First-principles data

Formula; Symmetry; Case; Theory; Lowest optical phonon at the zone centre (negative if imaginary) [cm⁻¹]
Co2HfSc; Fm-3m, #225; -; HSE03; 169.8
CoSiTi; P4/nmm, #129; at 15 GPa; hybrid DFT (HSE06); 193.4